Simulation summary

Within r2SCAN meta-GGA, Mn2CoZnN [P4/mmm] is found to have a product of resistivity and electron mean free path along the least favourable axis of 21.4 ×10⁻¹⁶ Ω m² and a transport spin polarization Pt of 3 %.
Sc3Ag4Sn4 [Immm] was studied in r2SCAN meta-GGA, where its product of resistivity and electron mean free path along the least favourable axis equals 67.3 ×10⁻¹⁶ Ω m².
Within r2SCAN meta-GGA, Cu3MnS4 [Pmn21] is found to have a product of resistivity and electron mean free path along the least favourable axis of 58.3 ×10⁻¹⁶ Ω m² and a transport spin polarization Pt of 93 %.
Within r2SCAN meta-GGA, Sc6GeTe3S2 [C2/m] is found to have a product of resistivity and electron mean free path along the least favourable axis of 48.8 ×10⁻¹⁶ Ω m².
YPdPt2Ga2 [P-3m1] was studied in r2SCAN meta-GGA, where its product of resistivity and electron mean free path along the least favourable axis equals 20.2 ×10⁻¹⁶ Ω m².
La2Au4SnBi [P-3m1] was studied in r2SCAN meta-GGA, where its product of resistivity and electron mean free path along the least favourable axis equals 37.5 ×10⁻¹⁶ Ω m².
Sc6CuSb2 [P-62m] was studied in r2SCAN meta-GGA, where its product of resistivity and electron mean free path along the least favourable axis equals 50.6 ×10⁻¹⁶ Ω m² and its transport spin polarization Pt equals 52 %.
WNi6Au [P4/mmm] was studied in r2SCAN meta-GGA, where its product of resistivity and electron mean free path along the least favourable axis equals 53.2 ×10⁻¹⁶ Ω m².
Within r2SCAN meta-GGA, Hf3CuAl3Si2 [P-62m] is found to have a product of resistivity and electron mean free path along the least favourable axis of 59.0 ×10⁻¹⁶ Ω m².
Ba2MgAg3Zn4 [P-4m2] was studied in r2SCAN meta-GGA, where its product of resistivity and electron mean free path along the least favourable axis equals 27.2 ×10⁻¹⁶ Ω m².
TiPt4In [Cmcm] was studied in r2SCAN meta-GGA, where its product of resistivity and electron mean free path along the least favourable axis equals 27.0 ×10⁻¹⁶ Ω m².
Within r2SCAN meta-GGA, MnPt5Zn6 [Cmmm] is found to have a product of resistivity and electron mean free path along the least favourable axis of 25.3 ×10⁻¹⁶ Ω m².
Within r2SCAN meta-GGA, Ag8Zn2Sn [P2/m] is found to have a product of resistivity and electron mean free path along the least favourable axis of 17.9 ×10⁻¹⁶ Ω m².
Within r2SCAN meta-GGA, Ni2RhPdSi2 [P4mm] is found to have a product of resistivity and electron mean free path along the least favourable axis of 17.9 ×10⁻¹⁶ Ω m².
VNi5Pt6 [Cmmm] was studied in r2SCAN meta-GGA, where its product of resistivity and electron mean free path along the least favourable axis equals 11.9 ×10⁻¹⁶ Ω m² and its transport spin polarization Pt equals 19 %.
LaPdAu4 [P-6m2] was studied in r2SCAN meta-GGA, where its product of resistivity and electron mean free path along the least favourable axis equals 20.5 ×10⁻¹⁶ Ω m².
Within r2SCAN meta-GGA, IrPd5Zn6 [Cmmm] is found to have a product of resistivity and electron mean free path along the least favourable axis of 15.2 ×10⁻¹⁶ Ω m².
Within r2SCAN meta-GGA, Zr3Mn8Si [Cm] is found to have a product of resistivity and electron mean free path along the least favourable axis of 81.2 ×10⁻¹⁶ Ω m².
Within r2SCAN meta-GGA, BaGa2Si2 [Pnma] is found to have a product of resistivity and electron mean free path along the least favourable axis of 171 ×10⁻¹⁶ Ω m².
Within r2SCAN meta-GGA, Y6GaP2S3 [C2/m] is found to have a product of resistivity and electron mean free path along the least favourable axis of 34.6 ×10⁻¹⁶ Ω m².
Within r2SCAN meta-GGA, Sm2Ru3Ge5 [Ibam] is found to have a product of resistivity and electron mean free path along the least favourable axis of 189 ×10⁻¹⁶ Ω m².
Within r2SCAN meta-GGA, Ti2GaSb3 [P-4m2] is found to have a product of resistivity and electron mean free path along the least favourable axis of 82.5 ×10⁻¹⁶ Ω m².
Ca2Pt4CuAs3 [P-4m2] was studied in r2SCAN meta-GGA, where its product of resistivity and electron mean free path along the least favourable axis equals 24.5 ×10⁻¹⁶ Ω m².
Within r2SCAN meta-GGA, W2RuB2 [Pnnm] is found to have a product of resistivity and electron mean free path along the least favourable axis of 20.9 ×10⁻¹⁶ Ω m².
Ba8InGa2 [C2/m] was studied in r2SCAN meta-GGA, where its product of resistivity and electron mean free path along the least favourable axis equals 115 ×10⁻¹⁶ Ω m² and its transport spin polarization Pt equals 94 %.
CaLaAl [R-3m] was studied in r2SCAN meta-GGA, where its product of resistivity and electron mean free path along the least favourable axis equals 470 ×10⁻¹⁶ Ω m².
Within r2SCAN meta-GGA, NiRu2Ir3 [C2/m] is found to have a product of resistivity and electron mean free path along the least favourable axis of 7.74 ×10⁻¹⁶ Ω m².
Ti2RuZn [P4/mmm] was studied in r2SCAN meta-GGA, where its product of resistivity and electron mean free path along the least favourable axis equals 26.5 ×10⁻¹⁶ Ω m².
NbW2 [P-3m1] was studied in r2SCAN meta-GGA, where its product of resistivity and electron mean free path along the least favourable axis equals 8.57 ×10⁻¹⁶ Ω m².
Within r2SCAN meta-GGA, Sc3InO [Cmcm] is found to have a product of resistivity and electron mean free path along the least favourable axis of 59.5 ×10⁻¹⁶ Ω m².
Within r2SCAN meta-GGA, MgAgAl2 [Cmcm] is found to have a product of resistivity and electron mean free path along the least favourable axis of 17.8 ×10⁻¹⁶ Ω m².
HoPt2Si [Pnma] was studied in r2SCAN meta-GGA, where its product of resistivity and electron mean free path along the least favourable axis equals 36.2 ×10⁻¹⁶ Ω m².